{"formula": "a-Si3N4 surface bearing 4.3 NH2 groups and 4.3 NH groups per nm²", "case": "bis(ethylcyclopentadienyl)ruthenium adsorbed, 1.16 nm² surface unit cell, gas-phase pressure of 10 Pa", "xc": "transition-state theory on HSE06-D3(BJ)//r2SCAN+rVV10", "remark": "not checked against measurements; crowded by its periodic images; one patch of a glass that a learned potential made; the slab has a lower form", "log10 of the equilibrium fractional coverage by the intact molecule, ignoring reactions (250 °C)": -4.4}
{"formula": "free-standing (110) slab of tetragonal (P42/nmc) HfO2 with 6 cation layers", "case": "hkl in the 3.6 × 3.6 × 5.2 Å cell setting, O → 2 Cl substitution at a coverage of 1 per 26 Å² on each surface", "xc": "one-shot HSE06 on r2SCAN+rVV10 orbitals and geometries", "remark": "not checked against measurements; the film left that phase as it relaxed, and what it became depends on the search; the k-mesh can miss a band edge", "ionisation energy (mean of both faces) [eV]": 8.96, "electron affinity (mean of both faces) [eV]": 4.33, "theoretical band gap (counting any surface states) [eV]": 4.63}
{"formula": "amorphous SiO2 with 4.1 OH/nm²", "case": "reaction [C2H3O2]* + Mo(NMe2)4 → NMe2* + [C2H3O2]Mo(NMe2)3 (Mo(NMe2)4 = tetrakis(dimethylamido)molybdenum) at a full inhibitor layer of acetic acid (bound by AcOH + OH* → C2H3O2* + H2O; 3.4 per nm²), surface cell area 1.45 nm²", "xc": "r2SCAN+rVV10", "remark": "not checked against measurements; an unconfirmed saddle; one patch of a glass that a learned potential made; the slab has a lower form", "transition-state energy (relative to the separated reactants) [eV]": -0.15, "activation barrier (from the adsorbed state) [eV]": 0.60}
{"formula": "N_O in amorphous In-Ga-Zn-O (In:Ga:Zn = 1:2:1)", "case": "on a fourfold-coordinated O site with Zn (1.93, 1.94, 2.01 Å) and Ga (2.02 Å) neighbors in the pristine host", "xc": "HSE06", "remark": "a learned potential made the glass; not checked against measurements, and a related check on crystals missed; a single hole may be bound too weakly; one site in one model", "effective correlation energy U [eV]": 0.11}
{"formula": "MoO2Cl adsorbed on Si-terminated Mo3Si(110)", "xc": "optB88-vdW//rev-vdW-DF2", "remark": "the same calculation in rev-vdW-DF2 missed its lab check on binding energies", "harmonic free energy of adsorption at 10 Pa (200 °C) [eV]": -2.77, "harmonic free energy of adsorption at 10 Pa (300 °C) [eV]": -2.47, "harmonic free energy of adsorption at 10 Pa (400 °C) [eV]": -2.18}
{"formula": "gaseous ClO3⁺", "case": "singlet, cation of: chlorine trioxide", "xc": "ωB97X-D3(BJ)", "Hirshfeld charge on the Cl atom [e]": 0.89, "Hirshfeld charge on each O atom [e]": 0.04}
{"formula": "IrF5* on Al/Ir-terminated IrAl(110)", "xc": "detailed balance with unit sticking on RPBE//rev-vdW-DF2", "remark": "the same calculation in rev-vdW-DF2 missed its lab check on binding energies; some starts fell apart, so it may be short-lived", "log10 of the desorption rate constant in s⁻¹ (200 °C)": -29.4, "log10 of the desorption rate constant in s⁻¹ (300 °C)": -20.9, "log10 of the desorption rate constant in s⁻¹ (400 °C)": -15.1}
{"formula": "trisilylamine adsorbed on a free monolayer of h-BN", "case": "0.74 intact molecules per nm²", "xc": "r2SCAN+rVV10", "deformation energy of the surface [eV]": 0.00, "deformation energy of the adsorbate [eV]": 0.05, "interaction energy of the deformed adsorbate and surface [eV]": -0.53, "nonlocal dispersion term of the adsorption energy [eV]": -0.32}
{"formula": "gas-phase reaction AlMe2(CH2SiMe3) → AlMe2 + CH2SiMe3", "xc": "a collision-limit estimate on PBE0-D3(BJ)", "remark": "not checked against measurements", "log10 of an upper bound on the high-pressure rate constant in s⁻¹ (200 °C)": -17.7, "log10 of an upper bound on the high-pressure rate constant in s⁻¹ (300 °C)": -11.2, "log10 of an upper bound on the high-pressure rate constant in s⁻¹ (400 °C)": -6.5}
{"formula": "cubic BAs", "sg": "F-43m", "case": "Sn on As's site, charge -1, no free-carrier scattering, 1e20 defects/cm³, 300 K, relaxation-time approximation", "xc": "HSE06 (partly with r2SCAN force constants) + T-matrix and Boltzmann transport", "remark": "the same calculation in r2SCAN missed its lab check on dopants that give free carriers", "phonon frequency (below which 50% of the heat is carried) [THz]": 3.5, "phonon mean free path (below which 50% of the heat is carried) [nm]": 230}
{"formula": "aqueous complexation of [MoO2(OH)2(H2O)] by HF to produce [MoO2F(OH)(H2O)2]", "xc": "PBE0-D3(BJ)/SMD//B3LYP-D4 with 12 explicit outer waters", "remark": "not checked against measurements, and ωB97M-V/SMD's mean absolute error on binding constants is 1.8 log units", "log10 of the equilibrium constant at 25 °C": 2.8}
{"formula": "CsCl-structured NiAl(110) with 1 Cl adatom/cell", "case": "slab supercell with a 93 Å² surface area per side", "xc": "LAK + Boltzmann transport", "remark": "the same calculation in r2SCAN missed its lab check on pure metals", "diffuseness 1 - p of electron scattering (share of drift momentum lost, 0 if specular)": 0.440, "added resistivity times thickness per surface of a thick film (averaged over current directions) [μΩ cm nm]": 6.12, "added resistivity times thickness per surface of a thick film (current along [001]) [μΩ cm nm]": 5.10, "added resistivity times thickness per surface of a thick film (current along [1-10]) [μΩ cm nm]": 7.13, "diffuse-scattering cross-section per defect [Å²]": 19.8, "rise in resistivity times thickness over the clean surface's, scaled to one defect per nm² [μΩ cm nm]": 2.76}
{"formula": "OH-covered Cu2O(100) (5.6 bridging OH per nm²), a model for native Cu oxide", "case": "reaction AlMe2(OiPr) → AlMe(OiPr)* + Me* (AlMe2(OiPr) = isopropoxodimethylaluminium), surface cell area 1.43 nm²", "xc": "r2SCAN+rVV10", "Al-O distance at the transition state (a bond that the reaction forms) [Å]": 1.75, "C-Cu distance at the transition state (a bond that the reaction forms) [Å]": 1.91, "Al-C distance at the transition state (a bond that the reaction breaks) [Å]": 2.65, "lower bound on the transition state's imaginary frequency [cm-1]": 157}
{"formula": "gas-phase reaction SiHCl3 → SiHCl2 + Cl", "xc": "PBE0-D3(BJ)", "Si-Cl distance to the leaving ligand in the reactant [Å]": 2.030, "total Wiberg-Mayer bond order to the leaving ligand": 0.91, "relaxed force constant of the bond that breaks [N/m]": 300, "Bader charge on the leaving ligand in the reactant [e]": -0.75, "electronic dissociation energy to unrelaxed fragments [kJ/mol]": 458}
{"formula": "an isolated pair of neutral Mg and Nb atoms", "case": "lowest electronic state found, the interaction energy over the bare nuclei's repulsion", "xc": "scalar-relativistic r2SCAN", "remark": "not checked against measurements", "screening function (0.5 Å apart)": 0.0704, "screening function (0.6 Å apart)": 0.0469, "screening function (0.7 Å apart)": 0.0325, "screening function (0.8 Å apart)": 0.0238, "screening function (0.9 Å apart)": 0.0181, "screening function (1 Å apart)": 0.0137}
{"formula": "beta-Ga2O3", "case": "substitutional P impurity at the O site (P_O), charge +2, spin 1/2, on the O site with 3 Ga at a mean 1.91 Å, about C1 symmetry, nucleus: O with 4 Ga at 1.89 to 2.14 Å, 3.03 Å from the atom with the most spin", "xc": "DD-PBE0 on HSE06 geometries", "remark": "this charge is never the stable one", "isotropic ¹⁷O hyperfine coupling a [MHz]": -19.2, "axial ¹⁷O hyperfine coupling b (A∥ = a + 2b) [MHz]": -6.75, "quadrupole coupling eQVzz/h of ¹⁷O [MHz]": -2.59, "net spin on the atom (in its Voronoi cell) [electrons]": 0.043}